r2SCAN+rVV10 run on Ta5Se2 in I4/mmm, No. 139 finished: imaginary part of the dielectric constant due to interband transitions at 3 eV = 11, imaginary part of the dielectric constant due to interband transitions at 5 eV = 13
r2SCAN+rVV10 run on 1T-zirconium ditelluride in P-3m1, No. 164 finished: imaginary part of the dielectric constant due to interband transitions at 0.5 eV = 0.11, imaginary part of the dielectric constant due to interband transitions at 0.75 eV = 5.3, imaginary part of the dielectric constant due to interband transitions at 1 eV = 16, imaginary part of the dielectric constant due to interband transitions at 1.25 eV = 25, imaginary part of the dielectric constant due to interband transitions at 1.5 eV = 24, imaginary part of the dielectric constant due to interband transitions at 2 eV = 7.9
DFT (r2SCAN) run on Pt5GaSi in P4/mmm finished: imaginary part of the dielectric constant due to interband transitions at 0.5 eV = 39, imaginary part of the dielectric constant due to interband transitions at 0.75 eV = 23, imaginary part of the dielectric constant due to interband transitions at 1 eV = 20, imaginary part of the dielectric constant due to interband transitions at 1.25 eV = 27, imaginary part of the dielectric constant due to interband transitions at 1.5 eV = 43, imaginary part of the dielectric constant due to interband transitions at 2 eV = 28
DFT (r2SCAN) run on Sc3Zr3CuTe2 in P-62m finished: imaginary part of the dielectric constant due to interband transitions at 3 eV = 13, imaginary part of the dielectric constant due to interband transitions at 5 eV = 6.4
DFT (r2SCAN) run on Ti2Co in Cmcm finished: imaginary part of the dielectric constant due to interband transitions at 0.5 eV = 56, imaginary part of the dielectric constant due to interband transitions at 0.75 eV = 49, imaginary part of the dielectric constant due to interband transitions at 1 eV = 46, imaginary part of the dielectric constant due to interband transitions at 1.25 eV = 41, imaginary part of the dielectric constant due to interband transitions at 1.5 eV = 35, imaginary part of the dielectric constant due to interband transitions at 2 eV = 25
DFT (r2SCAN) run on Sc2CoPdC in P4/mmm, No. 123 finished: imaginary part of the dielectric constant due to interband transitions at 0.5 eV = 45, imaginary part of the dielectric constant due to interband transitions at 0.75 eV = 35, imaginary part of the dielectric constant due to interband transitions at 1 eV = 29, imaginary part of the dielectric constant due to interband transitions at 1.25 eV = 21, imaginary part of the dielectric constant due to interband transitions at 1.5 eV = 14, imaginary part of the dielectric constant due to interband transitions at 2 eV = 13
DFT (r2SCAN) run on Y4Pt3Ag in R-3m, No. 166 finished: imaginary part of the dielectric constant due to interband transitions at 0.5 eV = 58, imaginary part of the dielectric constant due to interband transitions at 0.75 eV = 26, imaginary part of the dielectric constant due to interband transitions at 1 eV = 14, imaginary part of the dielectric constant due to interband transitions at 1.25 eV = 9.8, imaginary part of the dielectric constant due to interband transitions at 1.5 eV = 8.3, imaginary part of the dielectric constant due to interband transitions at 2 eV = 7.0
DFT (r2SCAN) run on ordered YGe0.25Si0.75 in Pmm2, No. 25 finished: imaginary part of the dielectric constant due to interband transitions at 0.5 eV = 10, imaginary part of the dielectric constant due to interband transitions at 0.75 eV = 23, imaginary part of the dielectric constant due to interband transitions at 1 eV = 19, imaginary part of the dielectric constant due to interband transitions at 1.25 eV = 14, imaginary part of the dielectric constant due to interband transitions at 1.5 eV = 13, imaginary part of the dielectric constant due to interband transitions at 2 eV = 13
DFT (r2SCAN) run on Sc2ZrPt3 in Cmmm finished: imaginary part of the dielectric constant due to interband transitions at 3 eV = 3.1, imaginary part of the dielectric constant due to interband transitions at 5 eV = 18
DFT (r2SCAN) run on TaW2Mo in Imm2, No. 44 finished: imaginary part of the dielectric constant due to interband transitions at 3 eV = 22, imaginary part of the dielectric constant due to interband transitions at 5 eV = 20
DFT (r2SCAN) run on Co4RhIr in F-43m finished: imaginary part of the dielectric constant due to interband transitions at 0.5 eV = 116, imaginary part of the dielectric constant due to interband transitions at 0.75 eV = 51, imaginary part of the dielectric constant due to interband transitions at 1 eV = 48, imaginary part of the dielectric constant due to interband transitions at 1.25 eV = 42, imaginary part of the dielectric constant due to interband transitions at 1.5 eV = 32, imaginary part of the dielectric constant due to interband transitions at 2 eV = 21
DFT (r2SCAN) run on Mg6GaBi in Amm2, No. 38 finished: imaginary part of the dielectric constant due to interband transitions at 0.5 eV = 114, imaginary part of the dielectric constant due to interband transitions at 0.75 eV = 103, imaginary part of the dielectric constant due to interband transitions at 1 eV = 82, imaginary part of the dielectric constant due to interband transitions at 1.25 eV = 56, imaginary part of the dielectric constant due to interband transitions at 1.5 eV = 42, imaginary part of the dielectric constant due to interband transitions at 2 eV = 23